Computed values

| crystal | system | method | A$_{iso}$(¹³C) [MHz] | ¹³C anisotropic hyperfine parameter b (A∥ = a + 2b) [MHz] | Voronoi spin population of the atom [electrons] |
|---|---|---|---|---|---|
| diamond (C) | Pd substitutional, charge 0, spin 1, about C3v symmetry, nucleus: C with 4 C at 1.54 to 1.56 Å, 2.95 Å from the atom with the most spin, mean of 3 alike | DD-PBE0 on HSE06 geometries | 7.44 | -0.56 | 0.018 |